Calculated properties

Task: estimate the DD-r²SCAN result for a N–H defect pair (N_O–H_i) in monoclinic HfO2 (O site with 3 Hf ligands, mean bond length 2.08 Å, net spin moment 0 μB when the charge is +2 and 1 μB when it is +1) (remark: a lower electronic state was found; one charge is never the lowest (negative U); the host also self-traps holes; such values missed their lab check).
Answer: vertical photoionization energy (hole release from charge +2) 6.06 eV